Simulation summary

When the ordered Sb2Te0.5Se2.5 (0 1 0) surface (Pmn2_1) is calculated with r²SCAN+rVV10, the ionization energy is 5.30 eV.
We ran r²SCAN+rVV10 on the Ba3TiSnS7 (11-20) surface (P6_3) and found that its ionization energy is 3.80 eV.
We ran r²SCAN on the (110) surface of TiGe2O6 (C2/c) and found that its ionization energy is 7.91 eV.
When the CsPt2Te3 (0001) surface (R-3m) is calculated with r²SCAN+rVV10, the ionization energy is 3.42 eV.
When the Rb2WO4 (0 0 1) surface (C2/m) is calculated with r²SCAN, the ionization energy is 6.65 eV.
We ran r²SCAN on the GeAs (2 0 1) surface (C2/m) and found that its ionization energy is 5.45 eV.
We ran r²SCAN+rVV10 on the rhombohedral CaUO4 (01-12) surface and found that its ionization energy is 6.85 eV.
When the BaTi4O9 (0 0 1) surface (Pmmn) is calculated with r²SCAN, the ionization energy is 7.40 eV.